Calculated properties

With RPBE, we obtain for P diffusion along the (11-22)[1-100] symmetric tilt grain boundary in hcp Ru (remark: the same calculation in r2SCAN missed its lab check) an E_m of the substitutional P–Ru vacancy pair along [1-100] of 1.79 eV, an E_m of the substitutional P–Ru vacancy pair along [11-2-3] of 1.57 eV, a barrier to phosphorus migration by an interstitial or interstitialcy mechanism along [1-100] of 2.69 eV and a barrier to phosphorus migration by an interstitial or interstitialcy mechanism along [11-2-3] of 2.16 eV.

Calculations on solid Yb(C11H21Si2)3 (C11H21Si2 has SMILES C[Si](C)(C)c1cc[c-]([Si](C)(C)C)c1) (molecular crystal, space group P21/c, 4 formula units per primitive cell) with r2SCAN+rVV10//rev-vdW-DF2 (remark: the same calculation in rev-vdW-DF2 missed its lab check on differences between like compounds) yield an E_sub (no ZPE or thermal corrections) of 180.3 kJ mol⁻¹ and a heat of sublimation at 298 K (approximated as static energy − 2RT) of 175.3 kJ mol⁻¹.

Calculations on randomly placed N atoms on Ni sites in Ni2Al3 (space group P-3m1, trigonal) (6.0 per 100 lattice sites, or 15% of the Ni sites, atoms at rest, averaged over directions) with LDA + Kubo-Greenwood on PBEsol geometries (remark: many defects may have changed form on relaxing) yield a ρ_0 of 117 μΩ cm and a residual resistivity per unit defect concentration of 20 μΩ cm per % of sites.

With HSE, we obtain for the germanium-gallium pair (Ge_Si–Ga_Si) in alpha-quartz silica (space group P3_221, trigonal) (charge +1, spin 1, about C1 symmetry, nucleus: O with 1 Ge at 1.83 Å and 1 Ga at 1.95 Å, with the most spin) a ¹⁷O A_iso of -24.3 MHz, a ¹⁷O anisotropic HFCC A_aniso (A∥ = A_iso + 2A_aniso) of -66.3 MHz, a ¹⁷O nuclear quadrupole coupling e²Qq/h of -13.5 MHz, a quadrupole asymmetry parameter of 0.66, a N↑ − N↓ in the atom's Voronoi cell of 0.899 electrons and a N_s↑ − N_s↓ in the atom's PAW sphere of 0.013 electrons.

With r2SCAN ΔSCF on r2SCAN+rVV10 geometries, we obtain for an O atom (in CH3AlClO3; bonded to O and C; accepting an H bond from O) of the adsorbed product of the step O-AlMeCl* + O3 → O-AlCl(CH2-OOOH)* (earlier: AlMe2Cl monomer binds at O-H and loses Me as CH4) on α-Al2O3 (0001) (hydroxylated, bridging OH: 15.3 nm⁻²) (coverage 0.73 per nm²) (remark: not checked against measurements; the product may have lower forms) an O 1s binding energy shift relative to O bonded to O in gas-phase O3 of -4.20 eV, an initial-state component of the O 1s binding-energy shift with respect to O bonded to one other O in the free O3 molecule of -2.34 eV and a final-state contribution to the O 1s core-level shift relative to O bonded to O in gas-phase O3 of -1.86 eV.

With r²SCAN, we obtain for an O atom (bonded to 1 Ga and 2 Zn; to 2 Ga and 2 Zn without the defect; 2.23 Å from the defect) at an O vacancy (charge 0; the missing O was bonded to 1 Ga and 3 Zn; nearest metals Ga at 1.4 Å, Zn at 2.0 Å, Zn at 2.4 Å, Zn at 2.5 Å and Ga at 3.4 Å) in amorphous gallium zinc oxide with an atomic Ga:Zn ratio of 1:2 (remark: not checked against measurements; a learned potential made the glass; includes a lasting rearrangement of the glass; with the core hole its sign may differ) an O 1s binding energy shift without final-state effects, relative to the O average in the defect-free film of -0.42 eV and an initial-state ΔBE(O 1s) vs. the same atom without the defect of -0.31 eV.

Calculations on the reaction Cu* + Cl* + H2(g) → Cu vacancy + CuH(g) + HCl(g) at a top Cu atom (originally bonded to 3 Cl) on CuCl(110) (1.60 nm² cell) with HSE06-D3(BJ)//r2SCAN+rVV10 (remark: r2SCAN+rVV10 missed its lab check on which materials etch; the whole slab distorted, so it may not be the real surface) yield an energy of the overall reaction per atom removed of 3.97 eV.

Calculations on the nitrogen-calcium pair (N_O–Ca_Hf) in monoclinic hafnium oxide (charge +2, spin 1/2, on the O site with 3 Hf at a mean 2.08 Å, about C1 symmetry, nucleus: N with 2 O at 1.35 to 1.36 Å, 2 Hf at 2.38 to 2.60 Å and 1 Ca at 2.49 Å, part of the defect and with the most spin) with HSE yield a p-projected spin magnetization within the atom's PAW sphere of 0.455 electrons.

With r2SCAN with semicore states, we obtain for an O atom (bonded to 3 In and 1 Zn at 2.01 to 2.18 Å) in amorphous In-Ga-Zn-O (In:Ga:Zn = 5:1:3) (defect-free, quenched sample 5) (remark: such values missed their lab check; a learned potential made the glass) a ¹⁷O C_Q of -1.77 MHz.

Calculations on V on C's site in 3C-SiC (space group F-43m) (charge +1, 2 unpaired electrons, V relaxed off the site, like an interstitial beside a vacancy, no free-carrier scattering) with HSE06 (partly with r2SCAN force constants) + T-matrix and Boltzmann transport (remark: the same calculation in r2SCAN missed its lab check on dopants that give free carriers; the defect's scattering is probably a little low; leaves out scattering by the defect's spin or reorientation; may not be converged in the phonon mesh) yield a lattice thermal conductivity κ_L (300 K, 1e17 defects/cm³) of 537 W/(m K), a k_L (300 K, defect conc. 1e18 cm⁻³) of 504 W/(m K), a lattice heat conductivity for 1 × 10¹⁹ defects per cubic centimeter at room temperature of 360 W/(m K) and a κ_latt(300 K) at a defect concentration of 1×10²⁰ cm⁻³ of 158 W/(m K).

With HSE06 ΔSCF on r2SCAN+rVV10 geometries, we obtain for a surface Ga atom (bonded to 3 N, and to C of the adsorbate; 0.2 Å above the adsorbate-free surface's top heavy atom) beside reacted AlMe2Cl (split into CH3AlCl (on Ga and N) and CH3 (on Ga)) on bare GaN(10-10) (coverage 1.01 per nm²) (remark: its lab check passed, but had no case like this; its calibration, in a metal, may not carry over; other products may be lower) a Ga 2p3/2 BE (vs. E_vac of the adsorbate-free surface, one-point calibration to experiment) of 1121.54 eV.

Calculations on the reaction C2H5* → H* + C2H4(g) (β-hydride elimination; the group's β H atom goes to the In atom that bore the alkyl) at two neighbouring top atoms (In-C2H5 and In-H) on otherwise hydrogen-covered InN(0001) surface (H on three top atoms in four, 1.30 nm² cell) with transition-state theory on rev-vdW-DF2//r2SCAN+rVV10 (remark: not checked against measurements; the products lie above the transition state) yield a log k (base 10, s⁻¹), 400 °C of 4.7, a log k (base 10, s⁻¹), 550 °C of 6.2 and a log k (base 10, s⁻¹), 700 °C of 7.2.

With HSE06-D3(BJ)//r2SCAN+rVV10, we obtain for the etch reaction AlF3(s) + CF3COOH(g) → AlF2(CF3COO)(g) + HF(g) of AlF3 (bulk) (space group R-3c) (remark: only r2SCAN+rVV10 has a lab check's verdict) an energy of the overall reaction per atom removed of 2.91 eV.

With r2SCAN+rVV10//rev-vdW-DF2, we obtain for the reaction MoF6* → MoF5* + F* on Si-terminated tetragonal MoSi2(112) precovered with 4.8 I per nm² (1.24 nm² cell) (remark: the same calculation in rev-vdW-DF2 missed its lab check on clean surfaces' barriers; the surface itself rearranges; the layer rearranges into a higher form than its reference, and a lower one may exist; any barrier to entering the layer is left out) an apparent activation energy relative to the gas-phase reactant of -1.49 eV.

Calculations on HF2⁻-mediated Si–O bond scission in the SiO2 model cluster Si(OSiH3)F2-OSiH3 in water (no further explicit waters, etchant at 1 mol/L, an alternative to the lowest path found, associative path) with LC-ωPBE-D3(BJ)/SMD//B3LYP-D4 (remark: this method missed its lab check; rough, as a constrained structure stands in for a saddle; with so few waters the barrier may be far off) yield a Gibbs free energy barrier at 25 °C (largest rise from the reactants or any preceding minimum) of 65.0 kJ mol⁻¹.

With r2SCAN on PBEsol geometries, we obtain for randomly placed W atoms on Ti sites in TiN (titanium nitride) (space group Fm-3m, cubic) (2.9 per 100 lattice sites, or 6% of the Ti sites) an approx. Ti share of PDOS(E_F) of 83 %, an approx. N share of PDOS(E_F) of 11 % and an approx. W share of PDOS(E_F) of 5 %.

With G0W0@ωB97X-D3(BJ)//ωB97X-D3(BJ), we obtain for gaseous Nb(SH)5 (name: pentakis(sulfanyl)niobium) (remark: not checked against measurements) an IE of occupied level 1, numbered from the top with degenerate levels merged of 9.2 eV, an IE of occupied level 2, numbered from the top with degenerate levels merged of 9.8 eV, an IE of occupied level 3, numbered from the top with degenerate levels merged of 10.1 eV, an IE of occupied level 4, numbered from the top with degenerate levels merged of 10.2 eV, an IE of occupied level 5, numbered from the top with degenerate levels merged of 10.9 eV and an IE of occupied level 6, numbered from the top with degenerate levels merged of 11.7 eV.

Calculations on a freestanding rutile-type GeO2 (P42/mnm) nanosheet with (101) faces and a thickness of 6 cation layers (2×1 cell, with 2 × (O replaced by NH) on each face per 46 Å² cell) with r2SCAN+rVV10 (remark: not checked against measurements; sensitive to the arrangement of H; the k-mesh can miss a band edge) yield an average ionization potential of the two surfaces of 6.72 eV, an electron affinity E_vac − E_C (avg. of both sides) of 4.46 eV and a calculated band gap (counting any surface states) of 2.26 eV.

Calculations on an In atom (bonded to 6 O; 3.94 Å from the defect) at an O vacancy (charge +2; the missing O was bonded to 3 In; nearest metals In at 2.2 Å, In at 2.4 Å, In at 2.6 Å, In at 3.0 Å and In at 3.4 Å) in a-In2O3 with r²SCAN (remark: such values missed their lab check, which had only other elements; a learned potential made the glass) yield a C_Q(¹¹⁵In) of -191 MHz and a η (EFG) of 0.49.

Calculations on the reaction Co(acac)2* → Co(CH3C(O)CHC(CH2)O)(acac)* + H* on Co/Si-terminated CoSi(100) precovered with 1.9 acac per nm² (1.56 nm² cell, acac: acetylacetonate) with optB88-vdW//rev-vdW-DF2 (remark: the same calculation in rev-vdW-DF2 missed its lab check on clean surfaces' barriers; it binds differently on the clean surface) yield a coverage-induced shift of the transition-state energy from its clean-surface value, both relative to the gas phase of 2.17 eV.

With DD-PBE0 on HSE06 geometries, we obtain for a substitutional silver atom in cubic diamond (carbon) (charge -1, spin 1, about C3v symmetry, nucleus: C with 4 C at 1.47 to 1.56 Å, 2.64 Å from the atom with the most spin, mean of 3 alike) an isotropic ¹³C hyperfine coupling constant of -7.98 MHz, a dipolar ¹³C hyperfine coupling constant T (A∥ = a_iso + 2T) of 0.41 MHz and a N↑ − N↓ in the atom's Voronoi cell of -0.005 electrons.

With r²SCAN, we obtain for Ta on Hf's site next to a vacancy of O in HfZrO4 (space group Pc) (polar orthorhombic phase, Hf and Zr in alternate (001) planes, charge -1, on the O site with 2 Hf at 2.12 to 2.24 Å and 2 Zr at 2.15 to 2.26 Å) (remark: the vacancy's electrons may be shared out unevenly) a q_Bader(O) for one atom 4.1 Å from the defect center of -1.32 e and a q_Bader(O) for one atom 4.3 Å from the defect center of -1.34 e.

Calculations on substitutional copper on the zirconium site in monoclinic zirconia (charge -1, atom: Cu with 4 O at 1.82 to 1.91 Å, part of the defect) with r²SCAN (remark: the ground state's spin is unsure) yield a net Bader charge on Cu in the ground state of 1.28 e.

Calculations on the gas-phase reaction SnH3Cl + H2 → SnH4 + HCl with CCSD(T)//ωB97X-D3(BJ) (remark: the same calculation in ωB97M-V missed its lab check on activation energies; its basis overbinds saddles with such heavy atoms, so the barrier is probably too low) yield a ΔH‡(298 K) relative to separated reactants on the singlet surface of 196.2 kJ mol⁻¹.

Calculations on an F atom (in a molecule with no bond to the surface; bonded to C; one of 6 alike) of intact adsorbed hexafluoroacetylacetone (enol) on amorphous Si3N4 with 4.3 NH2 and 4.3 NH per nm² (coverage 0.86 per nm²) with r2SCAN ΔSCF on r2SCAN+rVV10 geometries (remark: not checked against measurements; one small patch, and a learned potential made the glass; the surface is metastable, as it has a lower form; at best metastable, as a reacted form is lower; less sure, as electrons probably drifted into a level that the hole pulls down) yield a F 1s chemical shift relative to F bonded to C in gas-phase Hhfac, mean over 6 alike atoms of -1.60 eV and a final-state (screening) part of the F 1s shift (relative to F bonded to C in gaseous Hhfac, a mean over 6 such atoms) of -1.11 eV.

Calculations on a bilayer of α-In2Se3-type In2Te3 (fourfold side down) on α-In2Se3-type In2Te3 (fourfold side up) in AcBbA CbBaC stacking (sites lettered from the bottom, anions in capitals) with rev-vdW-DF2 (remark: not checked against measurements) yield an interlayer breathing frequency ω_LB in the rigid-layer model of 17.4 cm⁻¹.

With LC-ωPBE-D3(BJ)/SMD//B3LYP-D4, we obtain for the aqueous oxidation of the Ge-Si bond of Ge(OH)-Si at a corner of a ten-atom cage cut from silicon and capped with H, as on a (111) face, with Si elsewhere (a cluster model of SiGe) by H2O2 (3 further explicit waters, etchant at 1 mol/L, multistep oxidation) (remark: this method missed its lab check; ωB97M-V's barriers for Ge and SiGe are far above those from measured etch rates) a Gibbs free energy barrier at 25 °C (largest rise from the reactants or any preceding minimum) of 121.3 kJ mol⁻¹ and a base-10 logarithm of the per-bond Eyring rate in s⁻¹ at 25 °C and an etchant concentration of 1 mol L⁻¹ of -8.5.

Calculations on a surface O atom (bonded to 3 Zn, and to In of the adsorbate; 0.1 Å above the adsorbate-free surface's top heavy atom; one of 2 alike) beside the adsorbed product of the step InMe3 → InMe2* + Me* on clean (10-10) surface of wurtzite ZnO (coverage 0.75 per nm²) with r2SCAN on r2SCAN+rVV10 geometries (remark: the product may have lower forms) yield a net Bader charge of the oxygen atom in the ground state of -1.28 e, a q_Bader(O) with the core hole (hole charge included) of -0.81 e and a peak-to-peak variation of the initial-state oxygen 1s shift among like atoms of 0.34 eV.

Calculations on an O atom (bonded to 2 Ga and 1 Zn; 3.67 Å from the defect) at an O vacancy with one H 2.8 Å away (charge -1; as H on metal; the missing O was bonded to 2 Ga and 1 Zn; the metals nearest to the vacant site are Ga at 1.5 Å, Ga at 1.5 Å, Zn at 2.6 Å, Ga at 3.5 Å and Zn at 3.5 Å) in amorphous gallium zinc oxide with an atomic Ga:Zn ratio of 2:1 with r²SCAN (remark: not checked against measurements; a learned potential made the glass; metals trap two of the electrons; without the cell's charged background, about 0.2 eV higher per unit of positive charge; with the core hole its sign may differ) yield an O 1s binding energy shift without final-state effects, relative to the O average in the defect-free film of -0.44 eV and an initial-state ΔBE(O 1s) vs. the same atom without the defect of -0.47 eV.

With PBEsol ΔSCF on r2SCAN+rVV10 geometries, we obtain for a C atom (bonded to 3 F and C; C-F 1.34 Å, C-C 1.53 Å) of intact adsorbed hexafluoroacetylacetone (enol) on bare (111)-oriented platinum surface (coverage 0.94 per nm²) (remark: not checked against measurements) a core-level C 1s binding-energy shift (relative to C bonded to 3 F and C in gaseous Hhfac, 1.34, 1.34, 1.34 and 1.52 Å from its heavy neighbours, after adding the adsorbate-free surface's work function) of -1.90 eV.

Calculations on gaseous Hf(allyl)(NMe2)3⁻ (doublet, anion of: (allyl)tris(dimethylamido)hafnium) with ωB97X-D3(BJ) yield a Hirshfeld spin population of each N(CH₃)₂ group of 0.03.

Calculations on the homogeneous gas-phase reaction of the Zr(N(CH3)2)4 precursor with SiH4 (silylated product Zr(N(CH3)2)3(SiH3), byproduct HN(CH3)2) with ωB97X-D3(BJ) yield a length of the new zirconium–silicon bond in the first reaction product of 2.74 Å, a BO_Mayer(Zr–Si) of the new bond in product 1 of 0.88, a Hirshfeld charge q(Zr) in the first product of 0.56 e, an interatomic distance R(H-N) of the newly created bond in the second product of 1.01 Å and a H–N Mayer bond order in the second product (new bond) of 0.98.